With PBEsol on r2SCAN geometries, we obtain for ruthenium diffusion via vacancies in tetragonal iridium(IV) oxide (IrO₂) in No. 136 (substitutional on the Ir site, paired with V_Ir) (remark: not checked against measurements; a lower path may be missing; activation energies built on it missed their lab check) a migration barrier (in all three dimensions) of 4.50 eV and a top of the highest hop in which the guest moves (above the lowest guest-vacancy pair) of 4.20 eV.

With r²SCAN, we obtain for the Ni vacancy on Ni/Si-terminated fluorite NiSi2(331) (ideal cut, lowest-energy termination) (remark: this method missed its lab check on pure metals' adatoms; its lowest form is Si vacancy plus Si on Ni's site; a lower path may exist; this ideal face wouldn't be stable in equilibrium) a migration barrier (along [-110]) of 1.60 eV and a saddle-point energy relative to the unreconstructed defect (along [-110]) of 1.31 eV.

With HSE06 on r2SCAN geometries, we obtain for titanium diffusion via vacancies in trigonal tantalum heminitride (Ta₂N) in No. 162 (substitutional on the Ta site, paired with V_Ta) (remark: not checked against measurements; a hybrid on so coarse a k-mesh is unreliable in a metal; activation energies built on it missed their lab check) a migration barrier (within the (001) plane) of 3.63 eV and a top of the highest hop in which the guest moves (above the lowest guest-vacancy pair) of 3.63 eV.

With RPBE, we obtain for diffusion of the Al vacancy along the coincidence interface of RuAl(110) with Si-terminated 3C-SiC(111) (matched at 13:20 surface cells, rotated by 16.1°, SiC strained by 0.8% and -1.3%) (remark: the same calculation in r2SCAN missed its lab check; an idealized interface) a migration barrier (along [001]) of 2.49 eV and a migration barrier (along [1-10]) of 2.49 eV.

Calculations on diffusion of interstitial sulfur in aluminium nitride (AlN) (path: the lowest for long-range travel within one plane, charge -2) with PBEsol (remark: depends on the cell's size; not checked against measurements) yield a migration barrier of 1.13 eV.

With r²SCAN, we obtain for aluminum diffusion via vacancies in tetragonal tungsten silicide (WSi₂) in No. 139 (substitutional on the Si site, paired with V_Si) (remark: not checked against measurements; activation energies built on it missed their lab check) a migration barrier (within the (001) plane) of 0.63 eV, a upper bound on the migration barrier (in all three dimensions) of 1.97 eV and a top of the highest hop in which the guest moves (above the lowest guest-vacancy pair) of 0.59 eV.

With PBEsol on r2SCAN geometries, we obtain for diffusion of interstitial aluminum in trigonal tungsten hemicarbide (W₂C) in No. 162 (remark: not checked against measurements) a migration barrier (within the (001) plane) of 1.09 eV, a migration barrier (in all three dimensions) of 2.43 eV and a solution energy at the highest saddle (against bulk Al) of 5.72 eV.

Calculations on manganese diffusion via vacancies in hexagonal tantalum disilicide (TaSi₂) in No. 180 (substitutional on the Ta site, paired with V_Ta) with PBEsol on r2SCAN geometries (remark: not checked against measurements; an upper bound; a lower path may be missing; activation energies built on it missed their lab check) yield a migration barrier (along [001]) of 5.82 eV, a upper bound on the migration barrier (in all three dimensions) of 5.96 eV and a top of the highest hop in which the guest moves (above the lowest guest-vacancy pair) of 3.49 eV.

With DD-r2SCAN, we obtain for the nitrogen–vacancy pair moving on the oxygen sublattice in hexagonal lanthanum sesquioxide in No. 164 (path: the lowest for long-range travel within one plane, charge -1) (remark: not checked against measurements) a migration barrier of 1.90 eV.

Calculations on Si on Ru's site paired with one Ru vacancy in orthorhombic Ru₂Si in No. 62 with RPBE (remark: the same calculation in r2SCAN missed its lab check on diffusion in compounds; a lower path may exist) yield a migration barrier (along a) of 1.38 eV, an activation energy of diffusion, formation plus migration (along a, stoichiometric crystal at 300 °C) of 3.52 eV, a migration barrier (along b) of 1.19 eV, an activation energy of diffusion, formation plus migration (along b, stoichiometric crystal at 300 °C) of 3.32 eV, a migration barrier counted from the lowest metastable state on its path (along b) of 0.99 eV and a migration barrier (along c) of 1.38 eV.

Calculations on the silicon–vacancy pair moving on the aluminum sublattice in aluminium arsenide (AlAs) (path: the lowest for long-range travel, charge -2) with HSE06 (remark: not checked against measurements) yield a migration barrier of 2.42 eV, a migration volume (positive if pressure raises the barrier) of -3.1 Å³, a slope of the migration barrier with tensile biaxial strain in the (001) plane (minimum over orientations) of -37 meV/%, a slope of the migration barrier with tensile biaxial strain in the (001) plane (maximum over orientations) of 120 meV/%, a slope of the migration barrier with tensile strain under uniaxial stress along [110] (minimum over orientations) of -22 meV/% and a slope of the migration barrier with tensile strain under uniaxial stress along [110] (maximum over orientations) of 60 meV/%.

With PBEsol, we obtain for diffusion of interstitial chromium in germanium (Ge) (path: the lowest for long-range travel, charge +1) a migration barrier of 0.33 eV.

With r²SCAN, we obtain for Si migration by the vacancy mechanism in Nb in Im-3m (path: the lowest for long-range travel, on Nb's site, paired with a vacancy of Nb) (remark: an unconfirmed saddle) a migration barrier of 0.98 eV.

With PBEsol on r2SCAN geometries, we obtain for silicon vacancy diffusion in orthorhombic nickel monosilicide (NiSi) in No. 62 (diffusion of a constituent element, unit-cell axis lengths b < a < c) (remark: not checked against measurements; activation energies built on it missed their lab check) a migration barrier (along [010]) of 1.57 eV and a upper bound on the migration barrier (in all three dimensions) of 1.64 eV.

With HSE06, we obtain for diffusion of the As interstitial or interstitialcy along the Σ13 (510)[001] symmetric tilt grain boundary in diamond-cubic Si (charge 0) (remark: not checked against measurements) a migration barrier (along [001]) of 1.36 eV, a migration barrier (along [1-50]) of 1.54 eV, a migration barrier in the easiest direction minus the bulk's of 1.18 eV and a migration barrier in the easiest direction minus the bulk's, plus the segregation energy of -1.08 eV.

Calculations on the Ru adatom on CsCl-structured RuSi(111) with Si termination (most stable bulk-truncated termination) with RPBE (remark: the same calculation in r2SCAN missed its lab check on pure metals' adatoms; this ideal face wouldn't be stable in equilibrium) yield a migration barrier of 1.92 eV and an activation energy of diffusion, formation plus migration (stoichiometric crystal at 300 °C) of 2.94 eV.

Calculations on Nb migration by the vacancy mechanism in rock-salt TiN in Fm-3m (path: the lowest for long-range travel, on Ti's site, paired with a vacancy of Ti) with r²SCAN (remark: not checked against measurements) yield a migration barrier of 4.64 eV, a migration volume (positive if pressure raises the barrier) of 6.1 Å³, a slope of the migration barrier with tensile biaxial strain in the (001) plane (minimum over orientations) of -357 meV/%, a slope of the migration barrier with tensile biaxial strain in the (001) plane (maximum over orientations) of -84 meV/%, a slope of the migration barrier with tensile strain under uniaxial stress along [100] (minimum over orientations) of -146 meV/% and a slope of the migration barrier with tensile strain under uniaxial stress along [100] (maximum over orientations) of 77 meV/%.

With PBEsol, we obtain for the carbon–vacancy pair moving on the nitrogen sublattice in B1 zirconium(III) nitride (path: the lowest for long-range travel) (remark: not checked against measurements) a migration barrier of 4.73 eV.

With RPBE, we obtain for a single Al vacancy at the Al-terminated I4/mmm-Al₄Ca(101) surface (most stable bulk-truncated termination) (remark: the same calculation in r2SCAN missed its lab check on pure metals' adatoms; this ideal face wouldn't be stable in equilibrium) a migration barrier (along [010]) of 0.03 eV, an activation energy of diffusion, formation plus migration (along [010], stoichiometric crystal at 300 °C) of 0.46 eV, a migration barrier (across [010]) of 0.52 eV and an activation energy of diffusion, formation plus migration (across [010], stoichiometric crystal at 300 °C) of 0.95 eV.

With RPBE, we obtain for the Al adatom on Al-terminated D513 Cu2Al3(0001) (most stable rearrangement of the surface atoms found with 1×1 periodicity) (remark: the same calculation in r2SCAN missed its lab check on pure metals' adatoms; this form of the face wouldn't be stable in equilibrium) a migration barrier of 0.72 eV.

With r²SCAN, we obtain for diffusion of interstitial ruthenium in zinc-blende boron nitride (path: the lowest for long-range travel, charge +1) (remark: not checked against measurements) a migration barrier of 2.29 eV.

With r²SCAN, we obtain for diffusion of interstitial fluorine in gallium mononitride (GaN) (path: the lowest for long-range travel along one line, charge -1) (remark: not checked against measurements) a migration barrier of 1.96 eV.

Calculations on ruthenium diffusion via vacancies in cubic zirconium(IV) carbide (ZrC) in No. 225 (substitutional on the Zr site, paired with V_Zr) with HSE06 on r2SCAN geometries (remark: not checked against measurements; a lower resting form isn't counted; a lower path may be missing; a hybrid on so coarse a k-mesh is unreliable in a metal; activation energies built on it missed their lab check) yield a migration barrier (in all three dimensions) of 4.08 eV.

With HSE06, we obtain for Cu migration by the interstitial mechanism in monoclinic ZrO2 in P21/c (path: the lowest for long-range travel within one plane, charge +1) (remark: not checked against measurements) a migration barrier of 1.77 eV, a migration volume (positive if pressure raises the barrier) of 7.0 Å³, a slope of the migration barrier with tensile biaxial strain in the (001) plane of -108 meV/% and a slope of the migration barrier with tensile strain under uniaxial stress along [100] of -30 meV/%.